{"formula": "(100)-oriented Pb6S3Se2Te surface", "sg": "C2/m", "case": "6.4 Å film", "xc": "DFT (PBEsol)", "mean distance to the nearest neighbour [Å]": 2.720, "distance between the film's outermost nuclei [Å]": 4.660, "shortest distance between two atoms [Å]": 2.538}
{"formula": "Al2PAs", "sg": "R3m", "case": "(11-20) surface, 11.8 Å film", "xc": "DFT (PBEsol)", "mean distance to the nearest neighbour [Å]": 2.372, "distance between the film's outermost nuclei [Å]": 10.53, "shortest distance between two atoms [Å]": 2.322}
{"formula": "beta-ZrSi", "sg": "Cmcm", "case": "(001) surface, 9.4 Å film", "xc": "DFT (PBEsol)", "mean distance to the nearest neighbour [Å]": 2.556, "distance between the film's outermost nuclei [Å]": 7.650, "shortest distance between two atoms [Å]": 2.413}
{"formula": "(010)-oriented CCa4I2Te surface", "sg": "C2/m", "case": "4.2 Å film", "xc": "DFT (PBE)", "mean distance to the nearest neighbour [Å]": 2.618, "distance between the film's outermost nuclei [Å]": 3.100, "shortest distance between two atoms [Å]": 2.287}
{"formula": "(10-10)-oriented Cu5Zn surface", "sg": "P-3m1", "case": "8.8 Å film", "xc": "DFT (PBEsol)", "mean distance to the nearest neighbour [Å]": 2.475, "distance between the film's outermost nuclei [Å]": 7.725, "shortest distance between two atoms [Å]": 2.437}
{"formula": "F2Sr", "case": "(110) surface slab, about 8 Å thick, with Ba for the outermost Sr", "xc": "DFT (PBEsol)", "mean distance to the nearest neighbour [Å]": 2.480, "height between the outermost atoms [Å]": 6.230, "distance from a replaced site to the nearest atom of the rest of the film [Å]": 2.514}
{"formula": "6H-CdI2", "sg": "P-3m1", "case": "2D sheet, 4 layers", "xc": "PBE+D3(BJ)", "mean distance to the nearest neighbour [Å]": 2.999, "height between the outermost atoms [Å]": 24.08, "mean spacing of the layers [Å]": 6.870}
{"formula": "(100)-oriented CGeSi2 surface", "sg": "Pmn21", "case": "6.6 Å film", "xc": "DFT (PBEsol)", "mean distance to the nearest neighbour [Å]": 1.980, "distance between the film's outermost nuclei [Å]": 6.417, "shortest distance between two atoms [Å]": 1.789}
{"formula": "MoWN2", "sg": "P-6m2", "case": "(11-20) surface, 8.5 Å film", "xc": "r2SCAN meta-GGA", "mean distance to the nearest neighbour [Å]": 2.114, "distance between the film's outermost nuclei [Å]": 7.046, "shortest distance between two atoms [Å]": 2.059}
{"formula": "(010)-oriented AlCuNi surface", "sg": "Cm", "case": "4.1 Å film", "xc": "DFT (PBE)", "mean distance to the nearest neighbour [Å]": 2.445, "distance between the film's outermost nuclei [Å]": 2.953, "shortest distance between two atoms [Å]": 2.320}
{"formula": "(100)-oriented Co2Si2Zr surface", "sg": "I4/mmm", "case": "7.4 Å film", "xc": "DFT (PBEsol)", "mean distance to the nearest neighbour [Å]": 2.327, "distance between the film's outermost nuclei [Å]": 5.862, "shortest distance between two atoms [Å]": 2.194}
{"formula": "(100)-oriented AsAuClIn surface", "sg": "Pmn21", "case": "4.1 Å film", "xc": "DFT (PBE)", "mean distance to the nearest neighbour [Å]": 2.516, "distance between the film's outermost nuclei [Å]": 3.425, "shortest distance between two atoms [Å]": 2.444}